[r2SCAN] amorphous InGaZnO4, O atom (bonded to 1 Ga and 3 Zn; 2.66 Å from the defect) at an O vacancy (charge 0; the missing O was bonded to 2 In and 1 Zn; nearest metals Zn at 1.7 Å, In at 1.8 Å, In at 2.2 Å, Zn at 2.7 Å and Zn at 3.1 Å) (remark: not checked against measurements; a learned potential made the glass; with the core hole its sign may differ): initial-state ΔBE(O 1s) vs. the O mean in the defect-free film = -0.11 eV, initial-state O 1s core-level binding energy shift relative to the same atom in the defect-free structure = 0.15 eV